A neutral Pt vacancy defect (VPt) (8-fold site) in Y₂HfPt₃Si₄ [#115] (30-atom cell, μi = μi(pure element)) was studied in PBEsol, where its formation energy equals 3.53 eV.
Within optB88-vdW, a Pb dopant on an Al site (PbAl) in WAlO₄ [#12] (1-in-6 replacement) is found to have a net spin moment of the cell of 1 μB and a largest spin moment on one atom of 0.805 μB.
A C dopant on an As site (CAs) in K₄Cu₂AsSb [#38] (1-in-4 replacement) was studied in r2SCAN, where its lattice constant a equals 6.235 Å, its lattice constant b equals 10.20 Å, its lattice constant c equals 7.461 Å, its mean distance from the doped site to its 2 nearest neighbours equals 1.865 Å and its change in volume per atom equals -1.797 %.
ScBi₂Se₄Cl [#12] was studied in PBEsol, where its electron effective mass equals 0.20 m_e.
Sc₂TaBC [#5] was studied in MS-B86bl, where its density of states within about 0.4 eV of the Fermi level equals 0.505 states/eV per atom.
A neutral Sb vacancy defect (Va_Sb) in Ti₆VSb₂ [#189] (27-atom cell, μi = μi(pure element)) was studied in SevenNet-0 (machine-learned potential), where its formation energy equals 3.05 eV.
A Na dopant on a Zr site (NaZr) in ZrTiIr₂Co₂Zn₂ [#115] (1-in-4 replacement) was studied in r2SCAN, where its substitution energy equals 4.16 eV.
Within HISS, a (110) slab of Y₃NbRu₄ [#123] (4.6 Å thick film) (remark: doubtful: it includes the strain energy of another functional's geometry) is found to have a surface energy of 1.72 J/m2.
Within HISS, an Au dopant on an Ir site (AuIr) (site 1 of 2) in Ti₂MnIr₂NiAl₂ [#115] (1-in-8 replacement) is found to have a density of states within about 0.4 eV of the Fermi level of 0.208 states/eV per atom.
Within vdW-DF2, a (112̄0) slab of SrGa₅ [#191] (11.4 Å thick film) (remark: doubtful: it includes the strain energy of another functional's geometry) is found to have a surface energy of 0.45 J/m2.
Within r2SCAN, a neutral Mo vacancy defect (VMo) (site 4 of 4) in TaMo₇ [#123] (periodic cell with 32 atoms) is found to have a mean outward shift of the defect site's first shell of neighbours of -0.028 Å and a largest shift of a host atom of 0.071 Å.
A Bi dopant on a Sn site (BiSn) (site 1 of 2) in MgHgSn₂As₄ [#82] (1-in-8 replacement) was studied in r2SCAN, where its lattice constant a equals 6.139 Å, its lattice constant c equals 12.07 Å, its mean distance from the doped site to its 4 nearest neighbours equals 2.788 Å and its change in volume per atom equals 1.333 %.
The (11-20) surface of Sc4InAl [P-6m2] (9.8 Å film) was studied in PBEsol, where its surface energy equals 1.32 J/m2.
Within MVS, tetragonal SrHfO₃ is found to have a calculated band gap of 4.94 eV. Experiment gives SrHfO3 (cubic perovskite, Pm-3m) a band gap of 6.1 eV.
A neutral Sc-on-Bi antisite (ScBi) in Sc₄BiSe₃ [#47] (32-atom cell, μi = μi(pure element)) was studied in r2SCAN, where its formation energy equals 3.29 eV.
La₄CoBi₂ [#139] was studied in SevenNet-l3i5 (machine-learned potential), where its bulk modulus equals 51 GPa.
Within PBEsol, a (010) slab of MnFe₄PtNi₂ [#8] (5.4 Å thick film) is found to have a density of states within about 0.2 eV of the Fermi level of 0.915 states/eV per atom, a spin polarisation near the Fermi level of -49.43 % and a largest spin moment on one atom of 3.995 μB.
Within LDA, a Pb dopant on a Sb site (PbSb) in In₃SbTe₆ [#11] (1-in-4 replacement) is found to have a calculated gap between filled and empty levels of 0.000 eV.
Within GAM, the (001) surface of Y6CoBr10 [P-1] (8.4 Å film) is found to have a magnetic moment of 0.06 μB/atom.
A (010) slab of NiCu₅ [#38] (7.5 Å thick film) was studied in r2SCAN+rVV10 (remark: doubtful: it includes the strain energy of another functional's geometry), where its surface energy equals 2.25 J/m2.
Within r2SCAN+D4, a neutral Si vacancy (site 2 of 2) in Cu2Si [P-62m] (27-atom cell) is found to have a density of states within about 0.4 eV of the Fermi level of 0.266 states/eV per atom.
Within r2SCAN+D3(BJ), Cl substituting for O (site 1 of 3) in V3O7 [Pmmn] (1 in 28) is found to have a net spin moment of the cell of 5 μB and a largest spin moment on one atom of 1.344 μB.
HgZn₄S₃Te₂ [#8] was studied in HSE06, where its calculated smallest direct gap equals 1.563 eV.
A (100) slab of MoIr₄Cu₃Al₄ [#5] (4.1 Å thick film) was studied in vdW-DF3-opt1, where its density of states within about 0.2 eV of the Fermi level equals 0.798 states/eV per atom.
Within r2SCAN, MoIr₂ [#62] is found to have a calculated band gap of 0.00 eV.
A (010) slab of Ta₃O₇F [#65] (16.0 Å thick film) was studied in SevenNet-l3i5+D3(BJ) (machine-learned potential), where its surface energy equals 1.39 J/m2.
A (110) slab of B2 RhGa [#221] (10.6 Å thick film) was studied in GAM, where its density of states within about 0.2 eV of the Fermi level equals 0.370 states/eV per atom.
An ultrathin sheet of Pt₂STe₃ [#12] (1 monolayer) was studied in r2SCAN+D3(BJ), where its cleavage energy equals 0.35 J/m2.
Co substituting for Cu (site 1 of 2) in kesterite Cu2ZnSnSe4 [I-4] (1 in 8) was studied in PBEsol (remark: doubtful: the moment doesn't fit the electron count, so bands are partly filled on this k-mesh), where its net spin moment of the cell equals 2.37 μB and its largest spin moment on one atom equals 1.785 μB.
Within PBEsol, Ag3AuSn4 [Cmce] is found to have a density of states within about 0.4 eV of the Fermi level of 0.350 states/eV per atom and an energy of mixing from AuSn and AgSn in the P63/mmc structure of -5.149 meV/atom.
Si substituting for O (6-fold site) in hexagonal La2O3 [P-3m1] (5.56% Si) was studied in r2SCAN, where its lattice constant a equals 3.970 Å, its lattice constant c equals 6.292 Å, its mean distance from the doped site to its 6 nearest neighbours equals 2.969 Å and its change in volume per atom equals 4.857 %.
Within PBEsol, a (100) slab of D022 VPd₃ (3.8 Å thick film) (remark: not the ground state) is found to have a work function of 4.98 eV.